[LDA on r2SCAN+rVV10 geometries] unsupported (010) nanosheet comprising 3 cationic layers of orthorhombic Pca21-HfO2, polar c axis, bare surfaces (remark: not checked against measurements; it may have no barrier to the lower form; only metastable): E_surf (mean of both faces) = 2.53 J m⁻², E_rel (reference: bulk monoclinic P21/c) = 1432.6 meV per cation, magnitude of the vacuum potential step across the slab = 0.25 eV
[one-shot HSE06 on r2SCAN+rVV10 orbitals and geometries] a free-standing (101) film of 6 cation layers cut from polar orthorhombic (Pca21) Hf0.5Zr0.5O2, polar axis c, Hf and Zr in alternate planes, with 1 × (F⁻ added on the positive face and O replaced by F on the negative face) per 37 Å² cell (remark: not checked against measurements): E_surf (mean of both faces, relative to the crystal and free HF and H2O at 0 K) = 0.93 J m⁻², excess energy over the bulk monoclinic (P21/c) polymorph and free HF and H2O molecules at 0 K = 422.5 meV per cation, E(parent bulk) − E(monoclinic P21/c bulk) = 66.1 meV per cation, per-pair energy of placing charges on the bare film's surfaces by reaction with HF and elimination of H2O (negative means energetically favourable) = -3.563 eV, ionisation potential shift relative to the clean slab (measured from the bulk valence band maximum, averaged over the two faces) = 0.44 eV
[r2SCAN on r2SCAN+rVV10 geometries] unsupported (010) nanosheet comprising 6 cationic layers of orthorhombic Pca21-ZrO2, polar c direction, ε∥ = +3% (biaxial), both faces bare (remark: not checked against measurements; it may have no barrier to the lower form; only metastable): E_surf (mean of both faces, relative to the equally strained crystal) = 1.72 J m⁻², E_rel (ref. bulk m-phase, P21/c, at zero strain) = 612.4 meV per cation, magnitude of the vacuum potential step across the slab = 0.00 eV